Calculated properties

bare Ge(100), with buckled dimers (p(2×2)), band of the antisymmetric C-H stretch of CH3 bonded to Si (6 modes per cell) at the reacting site after the step SiMe3(NMe2) → SiMe3* + NMe2*, 1.3 nm² cell by r2SCAN+rVV10 (remark: the product may have lower forms) → intensity-weighted average harmonic wavenumber 3088 cm^-1, anharmonic wavenumber ν̃_anh (Morse approximation) 2959 cm^-1, harmonic frequency with H replaced by D 2284 cm^-1
monoclinic HfO2 in P21/c, Si on Hf's site next to Ta on Hf's site, charge 0, C1 symmetry, local vibrational mode: the highest of 2, mainly a stretch of O-Si by HSE06 at r2SCAN's lattice (remark: its lab check passed, but had no case like this) → vibrational frequency in the harmonic approximation 877 cm^-1
ordered Hf$_{0.5}$Zr$_{0.5}$O$_2$ in Pc, #7, substitutional Y on the Zr site next to substitutional C on the O site, polar orthorhombic phase, Hf and Zr in alternate (001) planes, charge +2, spin 1/2, on the O site with 2 Hf and 2 Zr at a mean 2.19 Å, about C1 symmetry, nucleus: Y with 7 O at 2.11 to 2.82 Å, part of the defect, 3.3 Å from the atom with the most spin by DD-PBE0 on HSE06 geometries (remark: the isotropic part lacks core polarization) → isotropic part of the ⁸⁹Y hyperfine tensor 0.41 MHz, anisotropic ⁸⁹Y hyperfine parameter b (A∥ = a + 2b) -0.06 MHz
thermal ALD growth of Mo on the Mo(111) surface by alternating pulses of CpMo(η3-allyl)(CO)2 and H$_2$O, doses: 10 Pa for 2 s then 100 Pa for 10 s, with 5 s purges by a mean-field microkinetic model on RPBE//rev-vdW-DF2 (worse than guessing on published processes) (remark: this model missed its lab check; the precursor already loosens a ligand as it lands; the model has no sink for the precursor's carbon, so any that stays limits growth; saturation is unsure, as dense layers rebuild the surface; no growth of Mo, with solid Mo2C favoured; that may be false, as this functional puts deposition too far uphill) → net growth per cycle (GPC) of Mo at 200 °C 0.054 atoms/nm²